[r2SCAN+rVV10] unsupported 12-cation-layer (011) slab cleaved from ferroelectric o-Hf0.5Zr0.5O2 (Pca21), polar axis: c, ordering: alternate Hf and Zr planes, adsorbates per 37 Å²: 1 OH⁻ on positive face, 1 H⁺ on negative face (remark: not checked against measurements): effective coordination number (ECoN) of cation layer 1 from the positive polar face = 5.6, effective coordination number (ECoN) of cation layer 2 from the positive polar face = 6.5, effective coordination number (ECoN) of cation layer 3 from the positive polar face = 6.8, effective coordination number (ECoN) of cation layer 4 from the positive polar face = 6.7, effective coordination number (ECoN) of cation layer 5 from the positive polar face = 6.8, effective coordination number (ECoN) of cation layer 6 from the positive polar face = 6.8
[r2SCAN+rVV10] unsupported 8-cation-layer (111) slab cleaved from ferroelectric o-HfO2 (Pca21), P ∥ c, 4 × (O → 2 F) per face, 45 Å² cell (remark: not checked against measurements): effective coordination number (ECoN) of cation layer 1 from the positive polar face = 6.4, effective coordination number (ECoN) of cation layer 2 from the positive polar face = 6.7, effective coordination number (ECoN) of cation layer 3 from the positive polar face = 6.7, effective coordination number (ECoN) of cation layer 4 from the positive polar face = 6.6, effective coordination number (ECoN) of cation layer 5 from the positive polar face = 6.6, effective coordination number (ECoN) of cation layer 6 from the positive polar face = 6.7
[r2SCAN+rVV10] unsupported 4-cation-layer (011) slab cleaved from ferroelectric o-ZrO2 (Pca21), bulk polarization along c, 1×2 supercell, transfer of 1 O²⁻ per 76 Å² cell to the positive termination from the negative one, polarity assigned as cleaved (remark: not checked against measurements; the film left that phase as it relaxed, and what it became depends on the search): effective coordination number (ECoN) of cation layer 1 from the positive polar face = 5.7, effective coordination number (ECoN) of cation layer 2 from the positive polar face = 6.2, effective coordination number (ECoN) of cation layer 3 from the positive polar face = 6.1, effective coordination number (ECoN) of cation layer 4 from the positive polar face = 5.0